DFT results

| Formula | Space group | System | Theory | Remark | Isotropic ⁶⁷Zn hyperfine coupling a [MHz] | Axial ⁶⁷Zn hyperfine coupling b (A∥ = a + 2b) [MHz] |
|---|---|---|---|---|---|---|
| wurtzite ZnO | P63mc | Ag_Zn-Mg_Zn complex, charge +1, spin 1, about C1 symmetry, nucleus: Zn with 4 O at 1.95 to 2.01 Å, 3.41 Å from the atom with the most spin | r2SCAN on HSE06 geometries | the isotropic part lacks core polarization | -6.09 | -0.78 |